Within r2SCAN+rVV10, tetragonal ZrO2:Ga,Nb (P42/nmc, 12.5% Ga and 12.5% Nb relative to all cations) (fully relaxed, single Zr24Ga4Nb4O64 SQS) (remark: the tetragonal cell is distorted, and is tetragonal only on average; the cell is held, and may deform if free) is found to have a mean Born effective charge of Ga of 3.51 e, a mean Born effective charge of Zr of 5.41 e, a mean Born effective charge of Nb of 6.31 e and a mean Born effective charge of O of -2.64 e.
the gas-phase reaction Al(hfac)I2 → AlI2 + hfac (hfac: hexafluoroacetylacetonate) was studied in optB88-vdW//PBE0-D3(BJ) (remark: not checked against measurements), where its reaction enthalpy at 298 K equals 523.1 kJ/mol.
Within r2SCAN with semicore states, a Zn atom (bonded to 5 O at 2.03 to 2.09 Å) in a-Ga-Zn-O (cation ratio Ga:Zn = 1:5) (defect-free, melt-quenched sample 2) (remark: such values missed their lab check; a learned potential made the glass; the sign means little, as η is near 1) is found to have a quadrupole coupling C_Q of ⁶⁷Zn of -11.2 MHz.
non-crystalline In-Sn-Zn oxide with In, Sn and Zn in a 3:1:2 molar ratio was studied in TASK (remark: a learned potential made the glass; not checked against measurements), where its mean electron effective mass equals 0.252 m_e.
Within r2SCAN+rVV10, O-deficient, Ca-doped monoclinic Hf0.5Zr0.5O2 (P21/c), 6.25% of cation sites holding Ca and 3.12% of O sites empty for charge neutrality (coherent with the (001) plane of the polar phase at -2% biaxial strain, in its own most stable orientation, one SQS supercell (Hf15Zr15Ca2O62)) (remark: not checked against measurements) is found to have a shortest edge of the pseudocubic cell of 4.944 Å, a middle edge of the pseudocubic cell of 5.152 Å and a longest edge of the pseudocubic cell of 5.368 Å.
A Ga atom (bonded to 6 O; 3.99 Å from the defect) at an O vacancy (charge 0; the missing O was bonded to 1 In, 1 Ga and 1 Zn; nearest metals In at 1.4 Å, Ga at 1.6 Å, Zn at 2.3 Å, Zn at 2.8 Å and Zn at 3.0 Å) in InGaZnO4 with an amorphous structure was studied in LAK on r2SCAN geometries (remark: such values missed their lab check; a learned potential made the glass), where its quadrupole coupling C_Q of ⁷¹Ga equals 11.0 MHz.
Within PBEsol ΔSCF on r2SCAN+rVV10 geometries, an N atom (bonded to 2 H and C, and to Si of the surface; donating an H bond to N) of intact adsorbed BuNH2 on amorphous Si3N4 with 4.3 NH2 and 4.3 NH per nm² (coverage 0.86 per nm²) (remark: its lab check passed, but had no case like this; one small patch, and a learned potential made the glass; the surface is metastable, as it has a lower form; a bond of the surface opens) is found to have a core-level N 1s binding energy (from the vacuum level of the adsorbate-free surface, calibrated to one measured line) of 405.37 eV and a core-level N 1s binding-energy shift (relative to the substrate's own line) of 4.20 eV.
Within r2SCAN+rVV10, the reaction O-SiHMe(OEt)* + H2O → O-SiHMe(OH)* + EtOH (co-reactant's ligand exchange; following O-H* + SiHMe(OEt)2 → O-SiHMe(OEt)* + EtOH; the grafted Si is bonded to one O of the surface) on amorphous SiO2 with 4.1 OH per nm² (1.45 nm² cell) (remark: one patch of a glass that a learned potential made) is found to have a lower bound on the transition state's imaginary frequency of 332 cm-1.
the reaction H2* + Br* → HBr* + H* on Si-terminated hexagonal MoSi2(10-11) was studied in harmonic transition-state theory on optB88-vdW//rev-vdW-DF2 (remark: the same calculation in rev-vdW-DF2 missed its lab check on barriers; the surface itself rearranges; DFT didn't follow the whole path), where its log10 of the forward rate constant in s⁻¹ (200 °C, per site at unit coverages) equals -3.0, its log10 of the forward rate constant in s⁻¹ (300 °C, per site at unit coverages) equals -0.8 and its log10 of the forward rate constant in s⁻¹ (400 °C, per site at unit coverages) equals 0.8.
Within harmonic transition-state theory on rev-vdW-DF2, the reaction Ir(C2H4)(Cp)* → Ir(C2H4)* + (Cp)* on Al/Ir-terminated IrAl(110) (remark: this method missed its lab check on barriers) is found to have a log10 of the forward rate constant in s⁻¹ (200 °C) of 5.2, a log10 of the forward rate constant in s⁻¹ (300 °C) of 6.5, a log10 of the forward rate constant in s⁻¹ (400 °C) of 7.5 and a log10 of the backward rate constant in s⁻¹ (300 °C, per site at unit coverages) of 7.0.
Within r2SCAN, the Al-Ti pair (Al on Cu's site and Ti on Cu's site) in Cu in #225 (supercell, N_sites = 108) is found to have a Al-Ti distance (in the most stable configuration found) of 3.55 Å.
Within r2SCAN+rVV10, initially bare amorphous HfO2, after adsorbing 10.0 HBr per nm² (1.20 nm² cell) (remark: a rebuilt layer, which a real surface needn't reach; one patch of a glass that a learned potential made) is found to have a mean Bader charge (added H bonded to 1 O) of 0.63 e and a mean H-O bond length (added H bonded to 1 O) of 0.995 Å.
The reaction pyridine → C5H5N(H)* (in which the surface's O-H bond parts, with what it took from the surface in brackets) on non-crystalline TiO2 with 4.1 surface OH groups per square nanometer (in-plane cell area 1.46 nm², pressure of the gas 10 Pa) was studied in transition-state theory on ωB97M-V//r2SCAN+rVV10 (remark: r2SCAN+rVV10 missed its lab check on sticking probabilities; no saddle was found; one patch of a glass that a learned potential made), where its log10 of the forward rate per site in s⁻¹, ignoring the reverse reaction (250 °C) equals 4.4.
a single Pt adatom on bare TiN(100) (unreacted with the surface) was studied in PBEsol (remark: the same calculation in r2SCAN+rVV10 missed its lab check; the program warned about an electronic state), where its binding energy against the free atom (positive if bound) equals 4.32 eV.
the reaction NiCp(NO)* → Ni(NO)* + (Cp)* on Al/Ni-terminated NiAl(110) was studied in harmonic transition-state theory on r2SCAN+rVV10//rev-vdW-DF2 (remark: the same calculation in rev-vdW-DF2 missed its lab check on barriers), where its log10 of the forward rate constant in s⁻¹ (200 °C) equals -5.8, its log10 of the forward rate constant in s⁻¹ (300 °C) equals -2.6, its log10 of the forward rate constant in s⁻¹ (400 °C) equals -0.3, its log10 of the backward rate constant in s⁻¹ (300 °C, per site at unit coverages) equals 7.4 and its log10 of the reaction probability per collision from the gas (300 °C) equals 0.0.
a free-standing ZrO2 slab (parent phase: polar orthorhombic Pca21, orientation: (101), cation layers: 8) (polar along c, each face carrying 3 H2O per 37 Å² surface cell) was studied in PBEsol on r2SCAN+rVV10 geometries (remark: not checked against measurements; it may have no barrier to the lower form; sensitive to the arrangement of H; only metastable), where its vacuum level at the polarization's positive face minus that at its negative face equals -2.29 eV.